DFT results

ThPa3 (Pm-3m), (111) surface / PBE / surface formation energy 1.42 J/m²
LiPt$_3$(111) (Pm$\bar{3}$m) / PBE / surface formation energy 1.40 J/m²